DFT results

Hf2ZrTiTe8 in No. 12, ultrathin sheet, 1-layer slab by rVV10 => ΔEf -0.62 eV/atom
PtS2 in No. 227, (0 0 1) surface, 10.0-Å-thick slab by HISS+SOC => CBM depth below vacuum 5.10 eV
Be2Hf in No. 191, substitutional Sc impurity at the Hf site, on 1 of 12 sublattice sites by r2SCAN+SOC (remark: doubtful: it includes the strain energy of another functional's geometry) => substitutional energy 0.46 eV
Ru2CuAl3, (010) film, about 12 Å thick ({110} on the underlying cubic axes), with Ir for the outermost Ru by HSE06 hybrid DFT => work function φ 4.70 eV
ordered Sr0.5Ca0.5Ga, (010) slab, about 8 Å thick, orientation given in the ordered crystal's axes, with barium in place of the outermost calcium by DFT (PBEsol) => average nearest-neighbor distance ⟨dNN⟩ 2.882 Å, separation of the outermost nuclei along the surface normal 7.062 Å, distance from a substituent to the closest unsubstituted atom of the slab 3.285 Å
Ti4Mo3 in No. 12, (1 0 0) surface, 9.5-Å-thick slab by PET-OMat-S (machine-learned potential) => surface energy per unit area 2.36 J/m^2
Fe3As in No. 221, (1 1 1) surface, 4.1-Å-thick slab by MS-B86bl => DOS near EF (about ±0.2 eV) 0.846 states/eV per atom, maximum local spin moment 2.479 Bohr magnetons
Rh2PtIn in P4/mmm, neutral Pt vacancy, 32-atom cell, from the pure elements by PET-OMAD-S (machine-learned potential) => defect formation energy 1.72 eV
BaMg6Sn2 in No. 123, neutral Sn-on-Mg antisite (14-fold site), periodic cell with 36 atoms by HSE06 hybrid DFT => DOS near EF (about ±0.4 eV) 0.286 states/eV per atom
TiGa13Al2As16 in No. 146 by HSE06 hybrid DFT (remark: doubtful) => calculated largest energy gap near the Fermi level 0.566 eV
La2GeS5 in Pbam by DFT (PBEsol) => G_Hill 38.57 GPa, Hill-averaged Young's modulus 100.4 GPa, Hill-averaged Poisson ratio 0.302, isotropic aggregate VP 5.169 km/s, transverse elastic wave velocity in the polycrystal 2.755 km/s, elastic Debye temperature θD 332.9 K
Zr5AgIn4 in P4/mmm, (110) surface, 8.8 Å film by r2SCAN+rVV10 => work function φ 3.96 eV
ordered BaSe0.25Te0.75 in No. 47 by r2SCAN-L => calculated largest energy gap near the Fermi level 1.919 eV, calculated highest occupied to lowest unoccupied eigenvalue gap 1.919 eV
Ba2NH in No. 160, substitutional C impurity at the N site, on 1 of 7 sublattice sites by HSE06 hybrid DFT (remark: doubtful: it includes the strain energy of another functional's geometry) => substitutional energy 3.62 eV
V8Ru in No. 139, (1 0 1) surface, 11.2-Å-thick slab by WC => DOS near EF (about ±0.2 eV) 1.238 states/eV per atom
W5Mo2C7 in No. 187 by PBEsol+DMFT => largest screened d-shell local moment in the paramagnetic phase 0.000 Bohr magnetons, largest instantaneous d-shell moment m_inst 1.704 Bohr magnetons